compound & symmetry & system & functional & remark & result \\
\hline
ordered InSe0.625S0.375 & Cm, no. 8 & - & r2SCAN+D3(BJ) & - & a-axis lattice constant 34.23 angstrom; unit-cell parameter b 3.965 angstrom; lattice parameter c 6.863 angstrom; crystallographic density Dx 5.127 g cm⁻³; mean nearest-neighbor separation 2.577 angstrom; angle β between the conventional lattice vectors a and c 101.3 ° \\
AlBGa4N6 & P3m1, no. 156 & - & DFT (PBEsol) & - & CBM effective mass 0.26 m0 \\
AlVRe2 & F-43m & +3% uniaxial strain along [001] & CHGNet 0.3.0 (machine-learned potential) & - & atomic volume 14.3 Å³ per atom \\
Li2PdS2 & Immm, no. 71 & - & r2SCAN meta-GGA & without LO-TO splitting & ω_max(Γ) 466 cm-1 \\
hafnium(IV) chloride & P2/c, no. 13 & - & HSE06@PBE & - & computed energy gap 5.45 eV \\
TlAlAs2 & P4/mmm & - & DFT (PBEsol) & - & density of states within about 0.2 eV of the Fermi energy 0.387 states/eV per atom \\
ordered W0.25Mo0.75S2 & - & freestanding sheet, ε = +4.5% along the shortest lattice translation, zero transverse strain & HSE06@PBE & - & computed lowest direct bandgap 1.934 eV \\
Co3IrSi8 & R-3m, no. 166 & at 7.5 GPa & r2SCAN meta-GGA & - & computed energy gap 0.00 eV \\
CoF4Ni & Cmmm, no. 65 & (001) in-plane biaxial strain of +2.4% & MACE-MPA-0 (machine-learned potential) & - & atomic volume 12.2 Å³ per atom \\
boron antimonide & - & freestanding sheet & revPBE+D3(BJ) & - & E_vac − E_CBM 4.18 eV \\
LaNbO8TaY & P2, no. 3 & - & DFT (PBEsol) & - & ΔHf -3.31 eV atom⁻¹ \\
Al5Ta & P-3m1, no. 164 & - & DFT (PBEsol) & doubtful: the k-mesh, or the interpolation on it, may be too coarse & a-axis lattice constant 2.897 angstrom; lattice parameter c 27.32 angstrom \\